Q: What does DFT-r2SCAN give for Na2Te4O9 in P-1?
A: The incompressibility is 31 GPa.

Task: estimate the DFT-r2SCAN result for Sc3RhPdGa3Ge in P-6.
Answer: incompressibility 116 GPa

Task: estimate the DFT-r2SCAN result for CaIr2Sb2 in P4/nmm.
Answer: incompressibility 128 GPa

Q: What does r2SCAN+rVV10 give for Y4MgS2 in Cmcm?
A: The incompressibility is 66 GPa.

Task: estimate the DFT-r2SCAN result for Ba2Pd8P in Amm2.
Answer: incompressibility 104 GPa

Task: estimate the r2SCAN+rVV10 result for C19H16N2O4 in P1.
Answer: incompressibility 18 GPa

Task: estimate the DFT-r2SCAN result for Ti3FePd12 in P4/mmm.
Answer: incompressibility 194 GPa

Task: estimate the r2SCAN+rVV10 result for C10H10N2O3 in P-1.
Answer: incompressibility 22 GPa